Simulation summary

1. AlN, Ca_Al-Vac_N complex, charge +1, spin 1/2, about Cs symmetry, nucleus: Ca with 4 N at 2.19 to 2.87 Å, part of the defect, 3.11 Å from the atom with the most spin: HSE06 (remark: the isotropic part lacks core polarization) principal ⁴³Ca hyperfine value (smallest in size) -46.4 MHz, principal ⁴³Ca hyperfine value (middle in size) -46.8 MHz, principal ⁴³Ca hyperfine value (largest in size) -67.2 MHz
2. baddeleyite-type HfO2, Ca_Hf-W_Hf complex, charge -2, spin 1, about C1 symmetry, nucleus: Ca with 7 O at 2.20 to 2.42 Å, part of the defect, 3.29 Å from the atom with the most spin: HSE06 (remark: the isotropic part lacks core polarization) principal ⁴³Ca hyperfine value (smallest in size) -0.58 MHz, principal ⁴³Ca hyperfine value (middle in size) -0.62 MHz, principal ⁴³Ca hyperfine value (largest in size) -1.08 MHz